Simulation summary

According to MS2, Cd3BeTeSe3 (space group R3m) (remark: doubtful: it includes the strain energy of another functional's geometry) has an enthalpy of mixing ΔH_mix from the P-43m end members BeCd3Se4 and BeCd3Te4 of 12.63 meV/atom.